DFT results

When tetragonal Ti2CoIr2CuIn2 [P-4m2] is calculated with r2SCAN, the calculated E_g (with SOC) is 0.00 eV.
We ran HSE06 on rhombohedral BaHfP2 [R-3m] and found that its calculated E_g (with SOC) is 0.00 eV.
When monoclinic Cm2O2(SO4) [C2/c] is calculated with r2SCAN, the calculated E_g (with SOC) is 3.39 eV.
We ran HSE06 on MgSbH [P2/m] and found that its calculated E_g (with SOC) is 0.00 eV.
When orthorhombic CoNi6Pt5 [Immm] is calculated with r2SCAN, the calculated E_g (with SOC) is 0.00 eV.
When orthorhombic CaPd3Sb [Imma] is calculated with r2SCAN, the calculated E_g (with SOC) is 0.00 eV.
We ran r2SCAN on orthorhombic MnFe2Sn3 [Cmmm] and found that its calculated E_g (with SOC) is 0.00 eV.
We ran r2SCAN+rVV10 on rhombohedral CaMo6Te8 [R-3] and found that its calculated E_g (with SOC) is 0.00 eV.
We ran r2SCAN on monoclinic Hf2ZrNi2Pd2Sb4 [Pm] and found that its calculated E_g (with SOC) is 0.00 eV.
When tetragonal Ca2MgAu3Al4 [P-4m2] is calculated with r2SCAN, the calculated E_g (with SOC) is 0.00 eV.
When monoclinic TaPd2Te3 [P21/m] is calculated with HSE06, the calculated E_g (with SOC) is 0.00 eV.
When Ti2CoIr [P4/mmm] is calculated with r2SCAN, the calculated E_g (with SOC) is 0.00 eV.
We ran r2SCAN on orthorhombic In3Sn4Bi [Pmn21] and found that its calculated E_g (with SOC) is 0.00 eV.
We ran r2SCAN+rVV10 on rhombohedral Y2SnAs [R-3m] and found that its calculated E_g (with SOC) is 0.00 eV.
We ran r2SCAN on tetragonal Ba2Au3InGa4 [P-4m2] and found that its calculated E_g (with SOC) is 0.00 eV.
When orthorhombic Bi (elemental bismuth) [Cmmm] is calculated with r2SCAN+rVV10, the calculated E_g (with SOC) is 0.00 eV. In the lab, Bi (phase not stated) shows a band gap of 0.8 eV (monolayer, planar honeycomb bonded to SiC(0001), topologically nontrivial gap).